Q: What does DFT (LDA) give for magnesium sulfide (No. 160)?
A: The energy relative to the P63mc structure is -1.44 meV/atom.

Q: What does DFT-r2SCAN give for zinc-blende ZnS (remark: doubtful: it includes the strain energy of another functional's geometry)?
A: The energy relative to the P63mc structure is -1.35 meV/atom.

Task: estimate the DFT-PBE result for MoN (F-43m) (remark: doubtful: it includes the strain energy of another functional's geometry).
Answer: energy relative to the P63mc structure 335.6 meV/atom

Q: What does non-SCC DFTB (tight binding) give for silicon carbide (No. 194)?
A: The energy relative to the P63mc structure is 1118 meV/atom.

Q: What does DFT-PBE give for wurtzite tin carbide (input structure: wurtzite (B4))?
A: The energy relative to the P63mc structure is -0.48 meV/atom.

Q: What does DFT-r2SCAN give for gallium selenide (No. 225) (remark: doubtful: it includes the strain energy of another functional's geometry)?
A: The energy relative to the P63mc structure is 271.5 meV/atom.

Task: estimate the DFT (LDA) result for wurtzite silver iodide (input structure: wurtzite (B4)) (remark: doubtful: it includes the strain energy of another functional's geometry).
Answer: energy relative to the P63mc structure 15.71 meV/atom